Simulation summary

HSE06 on r2SCAN geometries gives an O atom (bonded to 2 In, 1 Ga and 1 Zn; to 1 In, 1 Ga and 1 Zn without the defect; 3.23 Å from the defect) at interstitial H (charge -1; as a hydroxyl; nearest metals In at 2.6 Å, In at 2.6 Å, In at 2.6 Å, Ga at 2.7 Å and Zn at 2.9 Å) in amorphous In-Ga-Zn oxide (In:Ga:Zn = 5:1:6) (remark: such values missed their lab check; a learned potential made the glass; it may ionize in a larger cell; metals trap two of the electrons, and in HSE06 such forms are almost never as stable as charge +1; includes a lasting rearrangement of the glass) a quadrupole coupling C_Q of ¹⁷O of 2.51 MHz.